First-principles data

β-Sn (space group I41/amd, tetragonal), -3% biaxial strain in the (001) plane by DFT (PBE) → mean density of states in a window of roughly ±0.2 eV centred on EF 0.466 states/eV per atom, average electron speed at the Fermi level 12.35 10⁵ m/s, strain energy 17.67 meV per atom, avg. in-plane stress (+ = tension) -3.656 GPa
BaSrSnTiO6 (space group Pmmm, orthorhombic), +1% uniaxial strain along [001] by SevenNet-0 (machine-learned potential) → strain energy 0.964 meV per atom, σ (uniaxial, tension positive) 2.301 GPa
WTiSi2 (space group Pmc21, orthorhombic), +1.5% uniaxial strain along [010], other dimensions held by r2SCAN meta-GGA → mean density of states in a window of roughly ±0.2 eV centred on EF 0.665 states/eV per atom, strain energy 4.105 meV per atom, σ (uniaxial, tension positive) 6.311 GPa
ZrWO5 (space group I4mm) by DFT (PBE) (remark: doubtful) → orientationally averaged effective hole mass (harmonic average) 1.573 m₀
MnBiSbTe4, two-dimensional (2D) nanosheet by HSE06 hybrid DFT → max. atomic spin moment ms 4.430 μB
Rb2Mn3PdO6 (space group R3m, rhombohedral) by PBE+U → V/N 18.7 Å³ per atom
Au2BiSn (space group P-6m2) by DFT (PBE) → ΔEf -0.02 eV per atom
HfV2TiSi8 (space group Cm, monoclinic), +0.5% biaxial strain in the (001) plane by DFT (PBEsol) → calculated energy band gap 0.00 eV